Calculations on monoclinic Hf₂MnTl₂Se₆ (space group C2/m) with r2SCAN+rVV10 yield a net magnetization of 0.00 Bohr magnetons per atom.

With r2SCAN+U, we obtain for trigonal VSnZnF₆ (space group P3̄1c) a net magnetization of 0.33 Bohr magnetons per atom.

Calculations on C-type VP₃O₉ (space group Cc) with r2SCAN+U yield a net magnetization of 0.15 Bohr magnetons per atom.

With r2SCAN+U, we obtain for triclinic FeMgP₂O₇ (space group P1̄) a net magnetization of 0.00 Bohr magnetons per atom.

Calculations on hexagonal MnCa₆N₅ (space group P6₃/mcm) with DFT-r2SCAN yield a net magnetization of 0.00 Bohr magnetons per atom.

Calculations on rhombohedral WScBa₂O₆ (space group R3̄m) with r2SCAN+U yield a net magnetization of 0.00 Bohr magnetons per atom.

Calculations on rhombohedral InCuF₆ (space group R3̄) with DFT-r2SCAN yield a net magnetization of 0.00 Bohr magnetons per atom.

Calculations on tetragonal Fe₂CaSrAs₂F₂ (space group P4mm) with DFT-r2SCAN yield a net magnetization of 0.00 Bohr magnetons per atom.

Calculations on cubic V₂In₂O₇ (space group Fd3̄m) with r2SCAN+U yield a net magnetization of 0.18 Bohr magnetons per atom.

With r2SCAN+U, we obtain for Sr2CoSbO6 (space group C2/m) a net magnetization of 0.00 Bohr magnetons per atom.

Calculations on cubic PtCr₃ (space group Pm3̄n) with DFT-r2SCAN yield a net magnetization of 0.00 Bohr magnetons per atom.

Calculations on orthorhombic Cu₂Ba₃O₅ (space group Immm) with DFT-r2SCAN yield a net magnetization of 0.00 Bohr magnetons per atom.